DFT results

PET-MAD-S 1.6 (machine-learned potential) predicts that Hf2Ti2AlN3 [P63/mmc] (-2% biaxial strain in the (0001) plane) has an energy difference ΔE with respect to the unstrained lattice of 10.63 meV/atom and an average in-plane stress (tensile positive) of -6.994 GPa.